Calculated properties

We ran HSE06 on Ta(i) in α-Si3N4 (remark: a lower state may be missing; spin-orbit coupling matters here, and is left out; less sure for a partly filled d or f shell; the host's gap may be too narrow; this method missed its lab check) and found that its ε(−/2−) − E_v is 5.19 eV and its E_c − ε(−/2−) is 0.94 eV. We ran DD-r2SCAN on Ti on Hf's site in HfO2 [Pca21] (net spin 1 μB at charge -1 and 2 μB at charge -2) and found that its ε(−/2−) − E_v is 5.51 eV and its E_c − ε(−/2−) is 1.36 eV. We ran HISS on the C(i)–Ga(Si) center in diamond cubic Si (spin state with total moment 0 μB for defect charge +1 and 1 μB for defect charge 0, metastable form of the defect at charge +1) (remark: one charge would lose its carrier to a band; this method missed its lab check) and found that its ε(+/0) − E_v is -0.07 eV and its E_c − ε(+/0) is 1.50 eV. When interstitial Au in α-Al2O3 [R-3c] (net spin 0 μB at charge +5 and 1 μB at charge +4) is calculated with HSE06 (remark: the same atoms are lower as another defect; one charge is never the lowest (negative U); an unsure charge correction), the ε(5+/4+) − E_v is 0.20 eV and the E_c − ε(5+/4+) is 7.91 eV. When Cu(i) in β-Ga2O3 is calculated with DD-RSH-CAM (remark: a lower state may be missing; less sure for a partly filled d or f shell; the host's gap may be too wide; this method missed its lab check), the ε(2+/+) − E_v is 3.38 eV and the E_c − ε(2+/+) is 2.36 eV. When Cr(Si) in 3C-SiC is calculated with HSE06 (remark: less sure for a partly filled d or f shell; this method missed its lab check), the ε(+/0) − E_v is 0.15 eV and the E_c − ε(+/0) is 2.08 eV. Experimentally, SiC (4H, P63mc) has a defect level below the conduction band of 0.74 eV (for Cr, donor). We ran HISS on Cu(Hf) in ordered Hf0.5Zr0.5O2 [No. 7] (spin state with total moment 3 μB for defect charge +2 and 4 μB for defect charge +1, metastable form of the defect at charge +1) (remark: the same atoms are lower as another defect; one charge is never the lowest (negative U); this method missed its lab check) and found that its ε(2+/+) − E_v is 1.18 eV and its E_c − ε(2+/+) is 5.32 eV. We ran DD-r2SCAN on Os(Ga) in InGaZnO4 [No. 10] (ordered cations, spin moment of 1 μB in the +2 charge state and 0 μB in the +1 charge state) (remark: the spin is unsure) and found that its ε(2+/+) − E_v is 2.50 eV and its E_c − ε(2+/+) is 1.58 eV. When free-standing 2H-WSe2 monolayer with Ti at the Se site is calculated with r2SCAN+rVV10 with spin–orbit coupling (remark: such values missed their lab check), the ε(+/0) − E_v is -0.17 eV, the E_c − ε(+/0) is 1.58 eV, the vacuum-aligned ε(+1/0) is -5.25 eV, the ε(0/−) − E_v is 1.62 eV, the E_c − ε(0/−) is -0.20 eV and the vacuum-aligned ε(0/-1) is -3.47 eV. We ran r2SCAN+rVV10 on free-standing 2H-MoS2 monolayer with Y at the Mo site (remark: such values missed their lab check) and found that its ε(+/0) − E_v is -0.16 eV, its E_c − ε(+/0) is 1.93 eV, its vacuum-aligned ε(+1/0) is -6.32 eV, its ε(0/−) − E_v is 0.74 eV, its E_c − ε(0/−) is 1.02 eV and its vacuum-aligned ε(0/-1) is -5.42 eV. We ran r2SCAN with HSE06 band edges on Hf on Al's site in CuAu-ordered GaAlAs2 [P-4m2] (an ordered alloy) (remark: spin-orbit coupling matters here, and is left out; less sure for a partly filled d or f shell; this method missed its lab check) and found that its ε(+/0) − E_v is 1.44 eV and its E_c − ε(+/0) is 0.40 eV. We ran G0W0 from r2SCAN + r2SCAN relaxation energies on interstitial Si in BN [F-43m] (remark: a lower state may be missing; the guest may have taken a host atom's site; an unsure finite-size correction; the host's gap may be too narrow; not converged with the cell's size; not checked against measurements) and found that its ε(4+/2+) − E_v is 1.16 eV and its ε(2+/0) − E_v is 3.32 eV. We ran HSE06 on Au(W) in 2H-WS2 (remark: spin-orbit coupling matters here, and is left out; less sure for a partly filled d or f shell; a charge may not be stable; a lower state may be missing) and found that its ε(−/2−) − E_v is 1.52 eV and its E_c − ε(−/2−) is 0.07 eV. When Er on Zr's site in ZrO2 [Pca21] is calculated with r2SCAN with HSE06 band edges + a polaron self-interaction correction (remark: a charge may not be stable; the host's gap may be too narrow; the carriers probably lie mostly on the host's atoms; this method missed its lab check; 4f levels left out), the ε(+/0) − E_v is 0.72 eV, the E_c − ε(+/0) is 4.78 eV, the ε(0/−) − E_v is 0.74 eV and the E_c − ε(0/−) is 4.75 eV. We ran DD-RSH-CAM on Cr(Al) in zinc blende AlP [No. 216] (remark: less sure for a partly filled d or f shell; this method missed its lab check) and found that its ε(+/0) − E_v is 0.38 eV, its E_c − ε(+/0) is 2.10 eV, its ε(0/−) − E_v is 1.24 eV and its E_c − ε(0/−) is 1.25 eV. When Na(i) in zinc blende GaAs [No. 216] is calculated with DD-RSH-CAM + a hydrogenic model with r2SCAN's band mass (remark: a lower state may be missing; spin-orbit coupling matters here, and is left out; this method missed its lab check), the ε(+/0) − E_v is 1.57 eV and the E_c − ε(+/0) is 0.00 eV.